formula & system & functional & remark & result \\
\hline
diamond (C) & Be$_{\mathrm{C}}$-Ge$_{\mathrm{C}}$ pair, charge -1, spin 1/2, about C3v symmetry, nucleus: C with 4 C at 1.52 to 1.56 Å, 2.67 Å from the atom with the most spin, mean of 3 alike & r2SCAN on HSE06 geometries & in a test radical the isotropic part was over 25% off the all-electron value & A$_{iso}$(¹³C) 10.5 MHz; axial component b of the carbon-13 hyperfine tensor (A∥ = a + 2b) 1.93 MHz \\
4H-SiC & Be$_{\mathrm{C}}$, 4H polytype, charge -1, spin 1/2, on the quasi-cubic site of C, about Cs symmetry, nucleus: C with 4 Si at 1.88 to 1.92 Å, 3.08 Å from the atom with the most spin, mean of 2 alike & HSE & - & A$_{iso}$(¹³C) 27.6 MHz; axial component b of the carbon-13 hyperfine tensor (A∥ = a + 2b) 8.46 MHz; integrated spin magnetization in the atom's Voronoi volume 0.080 electrons; PAW-sphere s spin population of the atom 0.005 electrons; p-projected spin magnetization within the atom's PAW sphere 0.045 electrons \\